HSE06 run on CaCl6CsLa (P312, trigonal) (remark: doubtful: it includes the strain energy of another functional's geometry) finished: E_form = -2.50 eV per atom